DFT results

## AgCuZnSiTe3Se in P1
r²SCAN+D4 results
E_f: -0.2 eV/atom

## Ta3NbV2N6 in P-6
PET-OMAD-S (machine-learned potential) results
incompressibility: 288 GPa